Simulation summary

With r²SCAN, we obtain for the coincidence interface of tetragonal MoSi2(110) with β-Si3N4(0001) (surface cell ratio 3:1, misorientation 29.9°, ε1 = 3.1% and ε2 = 2.8% in Si3N4) (remark: not checked against measurements; an idealized interface; a lower structure may exist) a work of separation for cohesive failure in the MoSi2, leaving its interfacial layer bonded to the other side of 3.57 J/m^2. Calculations on the coincidence interface of tetragonal MoSi2(110) with two sheets of graphene (matched at 4:13 surface cells, rotated by 13.9°, graphene strained by 2.1% and 1.8%) with RPBE+D4 (remark: not checked against measurements; an idealized interface; its dispersion energy is unsure; its electronic or magnetic state is unsure) yield a work of separation for cohesive failure in the MoSi2, leaving its interfacial layer bonded to the other side of 5.58 J/m^2.